Simulation summary

formula & symmetry & functional & refractive index perpendicular to the c axis at 589 nm & refractive index along the c axis at 589 nm \\
\hline
BaBi$_{2}$Ca$_{2}$ & P$\bar{3}$m1, no. 164 & r2SCAN+rVV10 shifted to the HSE06 gap & 3.80 & 4.19 \\